Calculations on Sr2Zn4Mn2As2Te5 (I-4m2) with r2SCAN+rVV10 yield a magnetization M of 0.00 μB/atom. With DFT-r2SCAN, we obtain for CoRh2 (P63/mmc) a magnetization M of 0.00 μB/atom.